Q: What does r2SCAN meta-GGA give for LiAc₃Ti₂O₉ (space group P3̄m1, no. 164)?
A: The electron mass (in the ab plane) is 1.4 m_e and the electron mass (along c) is 1.7 m_e.

Q: What does r2SCAN meta-GGA give for Zr₂Mo (space group Cmcm, no. 63)?
A: The field gradient Vzz (Mo) is 7.71 ×10²¹ V/m², the field gradient's asymmetry (Mo) is 0.31, the quadrupole coupling size (Mo) is 4.10 MHz and the highest NQR line (Mo) is 1.21 MHz.

Q: What does r2SCAN meta-GGA give for ScAu₂Sn (space group Fm3̄m, no. 225)?
A: The interband ε2 (3 eV) is 9.9 and the interband ε2 (5 eV) is 7.7.

Q: What does r²SCAN + SOC give for RbNa(BF₄)₂ (space group R3̄m, no. 166)?
A: The valence spin splitting is 0.00 meV, the valence spin splitting coefficient α is 0.00 eV Å, the conduction spin splitting is 0.00 meV and the conduction spin splitting coefficient α is 0.00 eV Å.

Task: estimate the r2SCAN meta-GGA result for MgNb₄Rh₅ (space group P4/mmm, no. 123).
Answer: shear modulus 73.8 GPa, Young's modulus 197 GPa, Poisson ratio 0.34, density 9.76 g/cm³, hydrostatic bulk modulus 200 GPa and universal anisotropy index 0.52

Q: What does r²SCAN+rVV10 give for AgAuTe2S2 (space group P2/c)?
A: The bulk over shear modulus is 2.36, the longitudinal sound speed is 3.11 km/s, the transverse sound speed is 1.62 km/s, the mean sound speed is 1.81 km/s, the Debye temperature is 186 K and the minimum lattice thermal conductivity is 0.42 W/(m K).

Q: What does r²SCAN+U give for Li₂NiMn₂O₆ (space group Cmce, no. 64)?
A: The Curie Weiss temperature is -22 K.

Q: What does r2SCAN meta-GGA give for Sc₅Rh₆Cu (space group Immm, no. 71)?
A: The nearest neighbours (Sc–Rh) is 2.62 Å and the nearest neighbours (Rh–Cu) is 2.74 Å.

Q: What does r2SCAN meta-GGA give for CoRu₃Ga₄ (space group P4/mmm, no. 123) (remark: With all its spins parallel, the crystal lies 14 meV per spin above this order in r2SCAN, which is far less than in the model. So its spins don't follow the model, and none of these values can be relied on)?
A: The Curie Weiss temperature is -149 K.

Q: What does r2SCAN meta-GGA give for ZrPt₄Zn₃ (space group Pmma, no. 51)?
A: The plasma frequency is 4.26 eV, the rms Fermi velocity is 6.96 ×10⁵ m/s, the resistivity times mean free path is 19.8 ×10⁻¹⁶ Ω m², the lowest plasma frequency is 3.82 eV, the highest plasma frequency is 4.47 eV and the resistivity times mean free path along best axis is 17.7 ×10⁻¹⁶ Ω m².

Q: What does r2SCAN meta-GGA give for MnPt₂Zn₂ (space group Cmmm, no. 65)?
A: The nearest neighbours (Zn–Zn) is 2.43 Å, the nearest neighbours (Mn–Zn) is 2.64 Å and the nearest neighbours (Pt–Zn) is 2.64 Å.

Task: estimate the r²SCAN+rVV10 result for Sr2Ca2Sb2S (space group I4/mmm).
Answer: bulk modulus 42 GPa

Q: What does r2SCAN meta-GGA give for EuPt₂Si₂ (space group P4/nmm, no. 129)?
A: The log moment slope with log volume is 0.03 and the hydrostatic bulk modulus is 139 GPa.

Q: What does r²SCAN+U give for TlAgNpCl6 (space group P-31c)?
A: The magnetisation is 0.12 T.

Task: estimate the r²SCAN+U shifted to the HSE06 gap result for Ca₈Zn₃CoSi₈O₂₈ (space group P4̄, no. 81).
Answer: onset of direct absorption at 1 per μm 5.14 eV, calculated onset above band gap 0.69 eV, onset of direct absorption at 10 per μm 6.81 eV, direct absorption at 589 nm 0.00 per μm and efficiency of an ideal solar cell 0.5 μm thick by direct absorption 0.0 %

Q: What does r²SCAN+U give for rock-salt CeO?
A: The mean interband ε2 from 800 to 2500 nm is 18.

Task: estimate the r2SCAN meta-GGA result for YCuAg2 (space group Cmcm).
Answer: bulk modulus 94 GPa

Q: What does r²SCAN+rVV10 give for CsLiPuCl₆ (space group P3̄1c, no. 163)?
A: The mean electron mass is 47.00 electron masses.

Task: estimate the r²SCAN+U shifted to the HSE06 gap result for Ba₃Cr₂NpO₉ (space group P3̄m1, no. 164).
Answer: calculated onset above band gap 0.06 eV, onset of direct absorption at 10 per μm 2.89 eV, direct absorption at 589 nm 0.00 per μm and efficiency of an ideal solar cell 0.5 μm thick by direct absorption 7.3 %

Task: estimate the r2SCAN meta-GGA result for TiMoSi (space group Pnma).
Answer: nearest neighbours (Mo–Si) 2.47 Å and nearest neighbours (Ti–Si) 2.61 Å

Q: What does r2SCAN meta-GGA give for InAsO₄ (space group I4₁/a, no. 88)?
A: The energy above hull is 22 meV/atom, the cohesive energy is 4.35 eV/atom and the density is 6.45 g/cm³.

Task: estimate the r2SCAN meta-GGA result for SrZn₂ (space group Imma, no. 74).
Answer: interband ε2 (0.5 eV) 80, interband ε2 (0.75 eV) 55, interband ε2 (1 eV) 31, interband ε2 (1.25 eV) 21, interband ε2 (1.5 eV) 17 and interband ε2 (2 eV) 22

Task: estimate the r2SCAN meta-GGA result for Cu₂Au₅Zn₂ (space group C2/m, no. 12).
Answer: mean Bader basin volume (Cu) 11.2 Å³, mean Bader basin volume (Au) 19.8 Å³ and mean Bader basin volume (Zn) 10.8 Å³

Task: estimate the r²SCAN+U result for Ni(OH)₂ (space group Cm, no. 8).
Answer: electron mass (at 11° from the normal to the bc plane) 0.49 m_e, electron mass (at 11° from c) 0.51 m_e and electron mass (along b) 0.54 m_e